Calculated properties

Task: estimate the PBEsol+D3(BJ) result for HgZnSe2 (space group R3m, rhombohedral).
Answer: minimum optical phonon frequency ω_min at the Γ point (imaginary modes negative) 24.72 cm^-1

Q: What does DFT-LDA give for WC-type hafnium monosulfide (space group P-6m2, hexagonal)?
A: The minimum optical phonon frequency ω_min at the Γ point (imaginary modes negative) is 320.6 cm^-1.